Simulation summary

amorphous In-Ga oxide (In:Ga = 1:2), Ga atom (with a share of the trapped electrons; neighbours O at 1.90, 1.91 and 1.95 Å; nearest metal In at 2.69 Å; 1.46 Å from the defect) at an O vacancy holding one H (charge -1; as H on metal; the missing O was bonded to 1 In and 2 Ga; nearest metals Ga at 1.5 Å, In at 1.6 Å, Ga at 2.3 Å, Ga at 3.3 Å and In at 3.4 Å) by LAK ΔSCF on r²SCAN geometries (remark: not checked against measurements; a learned potential made the glass; metals trap two of the electrons, and in HSE06 such forms are almost never as stable as charge +1; without the cell's charged background, about 0.2 eV higher per unit of positive charge) -> Ga 2p XPS binding energy shift vs. the mean over Ga atoms in the defect-free film -0.65 eV
ZB gallium arsenide, H_i-Te_As complex, charge 0, atom: Ga with 1 H at 1.62 Å and 3 As at 2.43 Å, 1.6 Å from the defect by HSE06 ΔSCF on r²SCAN geometries (remark: such values missed their lab check, which had only other elements; one k-point can split like atoms by about 0.3 eV) -> EB(Ga 2p) − EB(Ga 2p, perfect crystal) -0.47 eV
a-InGaZnO (In:Ga:Zn = 3:2:1), Ga atom (with a share of the trapped electrons; neighbours O at 1.88, 1.89 and 1.98 Å; nearest metal Ga at 2.54 Å; 4.27 Å from the defect) at an O vacancy holding one H (charge -1; as H on metal; the missing O was bonded to 2 In and 2 Ga; nearest metals Ga at 1.7 Å, Ga at 1.9 Å, In at 2.9 Å, In at 3.4 Å and In at 3.4 Å) by HSE06 ΔSCF on r²SCAN geometries (remark: not checked against measurements; a learned potential made the glass; it may ionize in a larger cell; metals trap two of the electrons, and in HSE06 such forms are almost never as stable as charge +1; includes a lasting rearrangement of the glass; without the cell's charged background, about 0.2 eV higher per unit of positive charge) -> Ga 2p XPS binding energy shift vs. the mean over Ga atoms in the defect-free film -0.66 eV
a-InGaO (In:Ga = 1:5), Ga atom (with a share of the trapped electrons; neighbours O at 1.93, 1.94 and 2.00 Å; nearest metal Ga at 2.41 Å; 2.58 Å from the defect) at interstitial H (charge -1; as a hydroxyl; nearest metals Ga at 2.3 Å, Ga at 2.5 Å, Ga at 2.6 Å, Ga at 2.7 Å and Ga at 2.9 Å) by HSE06 ΔSCF on r²SCAN geometries (remark: not checked against measurements; a learned potential made the glass; metals trap two of the electrons, and in HSE06 such forms are almost never as stable as charge +1; includes a lasting rearrangement of the glass; without the cell's charged background, about 0.2 eV higher per unit of positive charge) -> Ga 2p XPS binding energy shift vs. the mean over Ga atoms in the defect-free film -0.47 eV
a-GaZnO (Ga:Zn = 1:1), Ga atom (neighbours O at 1.82, 1.84, 1.85 and 1.86 Å; nearest metal Ga at 2.80 Å; 2.42 Å from the defect) at interstitial H (charge +1; as a hydroxyl; nearest metals Ga at 2.4 Å, Zn at 2.6 Å, Ga at 2.7 Å, Zn at 2.9 Å and Ga at 3.1 Å) by HSE06 ΔSCF on r²SCAN geometries (remark: not checked against measurements; a learned potential made the glass; without the cell's charged background, about 0.2 eV higher per unit of positive charge) -> Ga 2p XPS binding energy shift vs. the mean over Ga atoms in the defect-free film 0.10 eV
amorphous Ga2O3, Ga atom (neighbours O at 1.85, 1.87, 1.92, 2.01 and 2.04 Å; nearest metal Ga at 2.78 Å), defect-free, quenched sample 6 by HSE06 ΔSCF on r²SCAN geometries (remark: not checked against measurements; a learned potential made the glass) -> Ga 2p XPS binding energy shift vs. the mean over Ga atoms in the defect-free film -0.30 eV
zinc-blende GaP in F-43m, Zn on Ga's site, charge -1, atom: Ga with 4 P at 2.34 to 2.37 Å, 3.8 Å from the defect by r²SCAN ΔSCF (remark: such values missed their lab check, which had only other elements; one k-point can split like atoms by about 0.3 eV) -> EB(Ga 2p) − EB(Ga 2p, perfect crystal) -0.34 eV, initial-state component of the gallium 2p XPS chemical shift, referenced to the defect-free host -0.34 eV, ΔEB(Ga 2p) due to final-state effects (vs. the pristine host) 0.00 eV
Al2O3/In0.5Ga0.5As(001) stack (cation-terminated substrate), Ga atom (bonded to 1 O at 1.89 Å, 1 Cl at 2.26 Å and 2 As at 2.45 to 2.53 Å; bonded to the added Cl; 0.6 Å into the In0.5Ga0.5As from the interface) at a Ga dangling bond (backed by two As and one O) with added Cl (charge 0; 0.1 Å into the In0.5Ga0.5As from the interface) in a stack by r²SCAN ΔSCF on HSE06 geometries (remark: atoms' shifts narrowly missed their lab check; one small model of the interface; the alloy is an ordered stand-in) -> Ga 2p core-level shift relative to the same atom in the defect-free structure 0.50 eV